{"formula": "Pb5SnSe6", "sg": "P-3m1", "case": "neutral Pb vacancy (site 1 of 3), 36-atom cell", "xc": "HSE06 hybrid DFT", "remark": "doubtful", "calculated width of the largest electronic gap close to EF [eV]": 0.755}